- AuCu3-type ThSn3 [Pm-3m]: SCAN (remark: doubtful: it includes the strain energy of another functional's geometry) E_f -0.48 eV/atom
- MnFeNi2Ge2 [P-6m2], 2 + 2 superlattice: optB86b-vdW E_f -0.19 eV/atom
- Sc2TaNbO8 [P-1], (2,2) superlattice: DFT (PBE) (remark: doubtful: it includes the strain energy of another functional's geometry) E_f -3.10 eV/atom
- In2Al2SbAs2P [Pmm2], 2 + 2 superlattice: DFT (PBE) E_f -0.28 eV/atom
- Hf2SO [P-6m2]: r2SCAN meta-GGA E_f -1.98 eV/atom
- CdPbHg2Se4 [P3m1], (1,1) superlattice: DFT (PBEsol) E_f -0.29 eV/atom
- InAlPSb [P3m1]: r2SCAN meta-GGA (remark: doubtful: it includes the strain energy of another functional's geometry) E_f -0.26 eV/atom
- MoRe3 [P-6m2]: DFT (PBEsol) E_f 0.12 eV/atom
- ordered AlAs0.5P0.5 [R3m], (2,2) superlattice: SevenNet-0 (machine-learned potential) E_f -0.57 eV/atom
- antiperovskite Ti3InC [Pm-3m]: DFT (PBEsol) E_f -0.63 eV/atom
- TaWCN [P3m1], (1,1) superlattice: DFT (PBE) (remark: doubtful: it includes the strain energy of another functional's geometry) E_f -0.07 eV/atom
- CoNiCu2 [P2/c], 2 + 2 superlattice: MACE-MPA-0 (machine-learned potential) E_f 0.04 eV/atom
- Ba2F2BrCl [P4mm], (1,1) superlattice: PET-MAD-S 1.6 (machine-learned potential) E_f -3.59 eV/atom
- HfZrCN [P-6m2], 2 + 2 superlattice: MACE-MPA-0 (machine-learned potential) E_f -1.27 eV/atom
- Ti2TaNbSi2Ge2 [Pmm2], (1,1) superlattice: AM05 E_f -0.43 eV/atom
- B2 LiMg: DFT (PBEsol) E_f -0.06 eV/atom
- MgCdHg2Te4 [Pc], (2,2) superlattice: DFT (PBEsol) E_f -0.34 eV/atom
- CuAu-type AgInS2: PBE+D3(BJ) (remark: doubtful: it includes the strain energy of another functional's geometry) E_f -0.46 eV/atom
- Ag2Cu2NiPdSn2 [Pm], (3,3) superlattice: PET-OMat-S (machine-learned potential) E_f -0.06 eV/atom
- YNiCo [Imma]: MACE-MPA-0 (machine-learned potential) E_f -0.28 eV/atom
- NaAgO [P4/mmm], 2 + 2 superlattice: MACE-MPA-0 (machine-learned potential) E_f -0.65 eV/atom
- Zr2SiGeO8 [I-4]: r2SCAN meta-GGA (remark: doubtful: it includes the strain energy of another functional's geometry) E_f -3.12 eV/atom
- FeCoPt [I4mm]: r2SCAN meta-GGA (remark: doubtful: it includes the strain energy of another functional's geometry) E_f -0.15 eV/atom
- Nb6InPt [P-4m2], 2 + 2 superlattice: DFT-LDA (remark: doubtful: it includes the strain energy of another functional's geometry) E_f -0.22 eV/atom
- rhombohedral BiAlO3 [R3c]: MACE-MPA-0 (machine-learned potential) E_f -2.23 eV/atom
- CoRh [P4/mmm], (3,3) superlattice: PET-OMat-S (machine-learned potential) E_f 0.05 eV/atom
- WO2, two-dimensional (2D) nanosheet: rev-vdW-DF2 E_f -2.03 eV/atom
- TiPdCdZn [Pmm2]: rSCAN (remark: doubtful: it includes the strain energy of another functional's geometry) E_f -0.23 eV/atom
- V2CAs MAX phase: MS2 (remark: doubtful: it includes the strain energy of another functional's geometry) E_f -0.56 eV/atom
- CdMnS2 [P3m1]: AM05 (remark: doubtful: it includes the strain energy of another functional's geometry) E_f -0.44 eV/atom
- zinc-blende Si0.5Ge0.5 [F-43m]: DFT (PBE) E_f 0.03 eV/atom
- YNiIr [Imma], 1 + 1 superlattice: DFT (PBEsol) E_f -0.66 eV/atom